Computed values

| Formula | Space group | Theory | Remark | Alloy formation enthalpy from the R3m parent compounds BaSrTi2O6 and BaSrHf2O6 [meV atom⁻¹] |
|---|---|---|---|---|
| TiHfSrBaO6 | F-43m | SevenNet-l3i5 (machine-learned potential) | doubtful: the cell and its end members may not have kept one structure | 6.896 |